Computed values

compound & case & functional & remark & result \\
\hline
CH(ads) on O-precovered Ru(0001) with an O areal density of 11.8 × 10^14 cm⁻² & 1.02 nm² cell & r²SCAN+rVV10//rev-vdW-DF2 & the same calculation in rev-vdW-DF2 missed its lab check on clean surfaces & formation energy (against CH4(g) and H2(g)) 1.21 eV; change in adsorption energy from the clean surface (positive if weaker) 0.76 eV \\
molecule of O$_2$ occupying an interstice of an amorphous InGaZnO$_4$ network quenched at 3 kelvin per picosecond & at a site beside a void where it rests at charge 0 as a triplet O2 molecule, with O bonded to no metal, and O bonded to no metal, Fermi level at the conduction band minimum, against O2 gas & HISS & a learned potential made the glass; not checked against measurements, and a related check on crystals missed; without dispersion; one site in one model & formation energy (charge 0) 0.84 eV; formation energy (charge -1) -0.18 eV; formation energy (charge -2) -0.90 eV \\